Simulation summary

PBE0-D3(BJ)/SMD//B3LYP-D4 with no outer waters and a literature proton hydration energy predicts that the half-cell reaction [WO₂F₃(OH)]²⁻(aq) + e⁻ ⇌ [WO₂F₃(OH)]³⁻(aq) (remark: the same calculation in ωB97M-V/SMD missed its lab check; the method's mean absolute error on like measurements is 0.38 V) has a standard electrode potential vs SHE of -2.23 V.
PBE0-D3(BJ)/SMD//B3LYP-D4 with no outer waters and a literature proton hydration energy predicts that the 2+/1+ couple [Cu(C₂H₆O₂)(H₂O)₅]²⁺/[Cu(C₂H₆O₂)(H₂O)₂]⁺ in water, with 3 H₂O released (ligand, in any protonation state: ethylene glycol) (remark: the same calculation in ωB97M-V/SMD missed its lab check; the method's mean absolute error on like measurements is 0.38 V) has a standard electrode potential vs SHE of 0.49 V.
LC-ωPBE-D3(BJ)/SMD//B3LYP-D4 with no outer waters and a literature proton hydration energy gives the 2+/1+ couple [Cu(C₁₀H₈N₂)(H₂O)₄]²⁺/[Cu(C₁₀H₈N₂)(H₂O)₂]⁺ in water, with 2 H₂O released (ligand, in any protonation state: 2,2′-bipyridine) (remark: the same calculation in ωB97M-V/SMD missed its lab check; the method's mean absolute error on like measurements is 0.44 V) a standard electrode potential vs SHE of 0.44 V.
PBE0-D3(BJ)/SMD//B3LYP-D4 with no outer waters and a literature proton hydration energy predicts that the aqueous half-reaction [Ce(C6H5O7)(H2O)5]⁺ + H2O + e⁻ ⇌ [Ce(C6H5O7)(H2O)6] (ligand, in any protonation state: citrate) (remark: the same calculation in ωB97M-V/SMD missed its lab check; the method's mean absolute error on like measurements is 0.38 V) has a standard electrode potential vs SHE of 1.28 V.
ωB97M-V/SMD//B3LYP-D4 with 12 explicit outer waters gives the aqueous half-reaction [GeCl(OH)3] + 2 e⁻ ⇌ [GeOCl(OH)]²⁻ + H2O (remark: the method's mean absolute error on like measurements is 0.19 V) a standard electrode potential vs SHE of -0.76 V.
ωB97M-V/SMD//B3LYP-D4 with 12 explicit outer waters gives the aqueous half-reaction [TiOF4]²⁻ + H2O + H⁺ + e⁻ ⇌ [TiF4(OH)(H2O)]²⁻ (remark: the method's mean absolute error on like measurements is 0.19 V) a standard electrode potential vs SHE of -0.08 V.
ωB97M-V/C-PCM//B3LYP-D4 with no outer waters and a literature proton hydration energy predicts that the aqueous half-reaction [Ru(NH3)4(H2O)2]⁴⁺ + e⁻ ⇌ [Ru(NH3)4(H2O)2]³⁺ (remark: the same calculation in ωB97M-V/SMD missed its lab check) has a standard electrode potential vs SHE of 3.45 V.
ωB97M-V/C-PCM//B3LYP-D4 with no outer waters and a literature proton hydration energy gives the aqueous half-reaction [GeF2(OH)2(H2O)2] + 2 e⁻ ⇌ [GeOF2]²⁻ + 3 H2O (remark: the same calculation in ωB97M-V/SMD missed its lab check) a standard electrode potential vs SHE of -0.91 V.
ωB97M-V/SMD//B3LYP-D4 with 12 explicit outer waters gives the aqueous half-reaction [Cu(C₆H₅O)(H₂O)₅]⁺ + e⁻ → [Cu(C₆H₅O)(H₂O)₂] + 3 H₂O (ligand, in any protonation state: phenolate) (remark: the method's mean absolute error on like measurements is 0.19 V) a standard electrode potential vs SHE of 0.02 V.
ωB97M-V/SMD//B3LYP-D4 with no outer waters and a literature proton hydration energy predicts that the aqueous half-reaction [TiCl4(H2O)2] + e⁻ ⇌ [TiCl4(H2O)2]⁻ (remark: this method missed its lab check; the method's mean absolute error on like measurements is 0.49 V) has a standard electrode potential vs SHE of 0.78 V.
PBE0-D3(BJ)/SMD//B3LYP-D4 with no outer waters and a literature proton hydration energy predicts that the one-electron reduction of aqueous [Ru(HO₂)₂(H₂O)₄]²⁺ to [Ru(HO₂)₂(H₂O)₄]⁺ (ligand, in any protonation state: peroxide) (remark: the same calculation in ωB97M-V/SMD missed its lab check; the method's mean absolute error on like measurements is 0.38 V; a ligand is largely a radical, so the oxidation state is only formal) has a standard electrode potential vs SHE of 1.27 V.
PBE0-D3(BJ)/SMD//B3LYP-D4 with 12 explicit outer waters gives the aqueous reduction half-cell reaction [PtCl(OH)₃(H₂O)₂] + 2 e⁻ ⇌ [PtCl(OH)₃]²⁻ + 2 H₂O (remark: the method's mean absolute error on like measurements is 0.19 V) a standard electrode potential vs SHE of 0.56 V.
PBE0-D3(BJ)/SMD//B3LYP-D4 with 12 explicit outer waters predicts that the aqueous half-reaction [Cu(C4H4O4)(H2O)5] + e⁻ ⇌ [Cu(C4H4O4)(H2O)2]⁻ + 3 H2O (ligand, in any protonation state: succinate) (remark: the method's mean absolute error on like measurements is 0.19 V) has a standard electrode potential vs SHE of 0.15 V.
ωB97M-V/C-PCM//B3LYP-D4 with no outer waters gives the aqueous half-reaction [TiF(OH)(H₂O)₄]²⁺ + H⁺ + e⁻ ⇌ [TiF(H₂O)₅]²⁺ (remark: the same calculation in ωB97M-V/SMD missed its lab check) a standard electrode potential vs SHE of 0.70 V.
r2SCAN-D4/SMD//B3LYP-D4 with 12 explicit outer waters predicts that the aqueous half-reaction [Cu(C₃H₆NO₂)(H₂O)₄]⁺ + e⁻ → [Cu(C₃H₆NO₂)(H₂O)] + 3 H₂O (ligand, in any protonation state: β-alaninate) (remark: the method's mean absolute error on like measurements is 0.30 V) has a standard electrode potential vs SHE of -0.18 V.
ωB97M-V/C-PCM//B3LYP-D4 with no outer waters and a literature proton hydration energy gives the [WOF₄(OH)]¹⁻/²⁻ couple in aqueous solution (remark: the same calculation in ωB97M-V/SMD missed its lab check) a standard electrode potential vs SHE of -0.59 V.
ωB97M-V/SMD//B3LYP-D4 with 12 explicit outer waters predicts that the cathodic half-reaction [WOCl₂(OH)₂(H₂O)]⁻ + H⁺ + e⁻ → [WCl₂(OH)₃(H₂O)]⁻ in aqueous medium (remark: the method's mean absolute error on like measurements is 0.19 V) has a standard electrode potential vs SHE of -0.40 V.
r2SCAN-D4/SMD//B3LYP-D4 with 12 explicit outer waters gives the single-electron reduction of the [Ce(C₅H₇O₂)(H₂O)₆]³⁺ complex to [Ce(C₅H₇O₂)(H₂O)₆]²⁺ in water (ligand, in any protonation state: acetylacetonate) (remark: the method's mean absolute error on like measurements is 0.30 V; Ce's f orbital was held fixed, which can move it by several kJ/mol) a standard electrode potential vs SHE of 0.70 V.
r2SCAN-D4/SMD//B3LYP-D4 with no outer waters predicts that the aqueous half-reaction [WOF(OH)₂(H₂O)₂] + H⁺ + e⁻ ⇌ [WF(OH)₃(H₂O)₂] (remark: the same calculation in ωB97M-V/SMD missed its lab check; the method's mean absolute error on like measurements is 0.26 V) has a standard electrode potential vs SHE of -1.15 V.
PBE0-D3(BJ)/SMD//B3LYP-D4 with 12 explicit outer waters gives the [AsO₂(HPO₄)(OH)]²⁻ + 2 H⁺ + 2 e⁻ ⇌ [As(PO₄)(OH)₂]²⁻ + H₂O couple in water (ligand, in any protonation state: phosphate) (remark: the method's mean absolute error on like measurements is 0.19 V) a standard electrode potential vs SHE of 0.40 V.
r2SCAN-D4/SMD//B3LYP-D4 with 12 explicit outer waters gives the aqueous [WO₂F₃(OH)]²⁻/[WOF₃(OH)₂]²⁻ redox pair with addition of one H⁺ (remark: the method's mean absolute error on like measurements is 0.30 V) a standard electrode potential vs SHE of -1.05 V.